Calculated properties

We ran HSE06 hybrid DFT on the Be(Ga)–B(Ga) center in wurtzite GaN (space group P6₃mc, #186) (charge 0, spin 1/2, about Cs symmetry, nucleus: N with 1 B at 1.67 Å and 3 Ga at 1.98 to 2.00 Å, 2.51 Å from the atom with the most spin) and found that its net p spin on the atom (in its PAW sphere) is 0.061 electrons.
When the Y(Hf)–Al(Hf) center in m-HfO₂ (charge -1, spin 1/2, about C1 symmetry, nucleus: O with 1 Al at 1.88 Å, 1 Hf at 2.14 Å and 1 Y at 2.53 Å, with the most spin) is calculated with HSE06 hybrid DFT (remark: this charge is never the stable one), the net p spin on the atom (in its PAW sphere) is 0.453 electrons.
We ran HSE06 hybrid DFT on the Li(Al)–Ga(Al) center in w-AlN (charge 0, spin 1, about Cs symmetry, nucleus: N with 3 Al at 1.83 to 1.86 Å and 1 Li at 1.90 Å, 3.4 Å from the atom with the most spin, mean of 2 alike) and found that its net p spin on the atom (in its PAW sphere) is 0.059 electrons.
We ran HSE06 hybrid DFT on the N(O)–Al(Zr) center in ordered Hf₀.₅Zr₀.₅O₂ (space group Pc, #7) (polar orthorhombic phase, Hf and Zr in alternate (001) planes, charge +3, spin 1/2, on the O site with 1 Hf and 2 Zr at a mean 2.11 Å, about C1 symmetry, nucleus: N with 2 O at 1.32 to 1.35 Å and 1 Al at 1.94 Å, part of the defect and with the most spin) and found that its net p spin on the atom (in its PAW sphere) is 0.415 electrons.
When a Ti(Hf) center in hafnon (HfSiO₄) (charge +1, spin 1/2, about C1 symmetry, nucleus: O with 1 Si at 1.61 Å, 1 Hf at 2.21 Å and 1 Ti at 2.23 Å, 2.5 Å from the atom with the most spin) is calculated with HSE06 hybrid DFT, the net p spin on the atom (in its PAW sphere) is 0.046 electrons.
We ran HSE06 hybrid DFT on Ca on Al's site next to Hf on Al's site in α-Al2O3 (space group R-3c) (charge +2, spin 1, about C1 symmetry, nucleus: O with 4 Al at 1.87 to 2.20 Å and 1 O at 2.14 Å, with the most spin) and found that its net p spin on the atom (in its PAW sphere) is 0.448 electrons.
We ran HSE06 hybrid DFT on Ga on Zr's site next to Ga on Zr's site in monoclinic ZrO2 (space group P21/c) (charge -1, spin 1/2, about C1 symmetry, nucleus: O with 1 Ga at 1.98 Å and 1 Zr at 2.20 Å, with the most spin) (remark: this charge is never the stable one) and found that its net p spin on the atom (in its PAW sphere) is 0.664 electrons.
When Au on Ga's site in β-Ga2O3 (space group C2/m) (charge -1, spin 1/2, on the Ga site with 6 O at a mean 2.00 Å, about C1 symmetry, nucleus: O with 2 Ga at 1.81 to 1.91 Å and 1 Au at 2.15 Å, 2.15 Å from the atom with the most spin) is calculated with HSE06 hybrid DFT, the net p spin on the atom (in its PAW sphere) is 0.106 electrons.
We ran HSE06 hybrid DFT on the N(O)–N(O) center in rutile GeO₂ (charge -1, spin 1/2, about C1 symmetry, nucleus: O with 3 Ge at 1.87 to 1.93 Å, 2.68 Å from the atom with the most spin) and found that its net p spin on the atom (in its PAW sphere) is 0.014 electrons.